Computed values

CsRbSn2O3 (#166), at p = 1.5 GPa by DFT-PBEsol (remark: doubtful) → static permittivity 10.0
AgCoSe2 (#122) by MACE-MPA-0 (machine-learned potential) → volume 22.8 Å³/atom
MoIr5 (#65), at p = 4 GPa by PET-OMat-S (machine-learned potential) → volume 14.5 Å³/atom
MgYIr2Ga2 (#164) by MACE-MPA-0 (machine-learned potential) → bulk modulus 96 GPa
MgPbP2 (#122) by GAM (remark: doubtful) → static permittivity 15.1
Y6Pd2LiAg3 (#107) by DFT-PBEsol → density of states within about 0.4 eV of the Fermi level 0.779 states/eV per atom
MgHg5Se4Te2 (#156), +2% biaxial strain parallel to (0001) by DFT-PBEsol (remark: without LO-TO splitting) → top optical phonon 235 cm-1
MgZn3S3Se (#160) by DFT (LDA) (remark: doubtful: it includes the strain energy of another functional's geometry) → energy of formation -0.97 eV/atom
SrPtAs2 (#10) by HISS → calculated band gap 0.00 eV
TaPtAl (Imma) by HSEsol → calculated band gap 0.00 eV
TaVSn (#74) by N12 → density of states within about 0.2 eV of the Fermi level 0.815 states/eV per atom
Ca2In4SiGe3 (#8) by DFT-PBEsol → density of states within about 0.4 eV of the Fermi level 0.175 states/eV per atom, shear modulus (Hill average) 27.10 GPa, Young's modulus (Hill average) 69.02 GPa, highest zone-centre vibration of the computed cell 281.8 cm⁻¹, energy of mixing from CaIn2Ge2 and CaIn2Si2 in the P-3m1 structure 0.386 meV/atom, Poisson's ratio (Hill average) 0.273
NbWRuC (P-6m2) by DFT-PBEsol → density of states within about 0.2 eV of the Fermi level 0.547 states/eV per atom, shear modulus (Hill average) 124.2 GPa, Young's modulus (Hill average) 326.2 GPa, elastic constant C11 488.3 GPa, elastic constant C12 174.3 GPa, elastic constant C13 192.2 GPa
LuScCu4O8 (I-4) by HISS → calculated band gap 0.00 eV
Pt3Au2 (#164) by EAM (force field) → elastic constant C44 44.00 GPa, Poisson's ratio (Hill average) 0.392, longitudinal speed of sound in a polycrystal 3.547 km/s, transverse speed of sound in a polycrystal 1.495 km/s, elastic Debye temperature 197.1 K
GdVO4 (gadolinium vanadate) (#125), ε_[110] = -2%, uniaxial by DFT-PBEsol → largest spin moment on one atom 6.880 μB, energy relative to the unstrained cell 2.112 meV/atom, uniaxial stress, positive in tension -2.868 GPa